Simulation summary

When the reaction O-H* + SiH3Cl → O-SiH3* + HCl on amorphous Si2N2O (1.7 NH2/nm², 3.4 OH/nm², 3.4 NH/nm²) (1.18 nm² cell, gas at 10 Pa) is calculated with transition-state theory on HSE06-D3(BJ)//r2SCAN+rVV10 (remark: r2SCAN+rVV10 missed its lab check on sticking probabilities; its edge-sharing tetrahedra may be unusually reactive; one patch of a glass that a learned potential made; the slab has a lower form; with estimated vibrations), the Arrhenius activation energy at 250 °C, relative to the adsorbed state is 0.63 eV, the log10 of the forward rate constant from the adsorbed state (s⁻¹) at 250 °C is 5.7, the log10 of the reverse rate constant in s⁻¹ at 250 °C is 6.7 and the log10 of the reaction probability at 250 °C is -6.2.
We ran transition-state theory on optB88-vdW//r2SCAN+rVV10 on the reaction Mo(PhEt)2 → C16H19Mo* + H* (by C-H scission; Mo(PhEt)2 = bis(ethylbenzene)molybdenum) at a full inhibitor layer of aniline (bound by aniline → C6H6N* + ½ H2; 2.0 per nm²), less one molecule per cell, on clean W(110) (1.48 nm² cell, gas at 10 Pa) (remark: not checked against measurements; with estimated vibrations) and found that its Arrhenius activation energy at 250 °C, relative to the adsorbed state is 0.40 eV, its log10 of the forward rate constant from the adsorbed state (s⁻¹) at 250 °C is 9.2 and its log10 of the reverse rate constant in s⁻¹ at 250 °C is 9.2.
When the reaction O-H* + SiH2(NEt2)2 → O-SiH2(NEt2)* + HNEt2 (SiH2(NEt2)2 = bis(diethylamino)silane) at a full inhibitor layer of (dimethylamino)trimethylsilane (bound by SiMe3(NMe2) + H* → SiC3H9* + C2H7N; 0.7 per nm²) on methylated a-SiO2 (SiOCH model) with 2.8 Si-CH3 and 1.4 OH per nm² (1.45 nm² cell, gas at 10 Pa) is calculated with transition-state theory on r2SCAN+rVV10 (remark: not checked against measurements; a higher saddle may lie on the way; an unconfirmed saddle; one patch of a glass that a learned potential made; the slab may have a lower form; with estimated vibrations), the Arrhenius activation energy at 250 °C, relative to the adsorbed state is 1.10 eV, the lg(A/s⁻¹) for the forward reaction of the adsorbed reactant, T = 250 °C is 11.4, the log10 of the forward rate constant from the adsorbed state (s⁻¹) at 250 °C is 0.8 and the log10 of the reaction probability at 250 °C is -11.8.
We ran transition-state theory on r2SCAN+rVV10 on the reaction Ru(tmm)(CO)3 → Ru(tmm)(CO)2* + CO* (Ru(tmm)(CO)3 = tricarbonyl(trimethylenemethane)ruthenium) at a full inhibitor layer of pyrrole (bound by pyrrole → C4H4N* + ½ H2; 3.9 per nm²) on clean TiN(100) (1.78 nm² cell, gas at 10 Pa) (remark: not checked against measurements; from a constrained structure, not a true saddle; the inhibitors move aside, over an unknown barrier; with estimated vibrations) and found that its Arrhenius activation energy at 250 °C, relative to the adsorbed state is 2.02 eV, its lg(A/s⁻¹) for the forward reaction of the adsorbed reactant, T = 250 °C is 13.1, its log10 of the forward rate constant from the adsorbed state (s⁻¹) at 250 °C is -6.4, its log10 of the reverse rate constant in s⁻¹ at 250 °C is 7.3 and its base-10 logarithm of the per-site forward rate in s⁻¹ at 250 °C, assuming no reverse reaction is -11.4.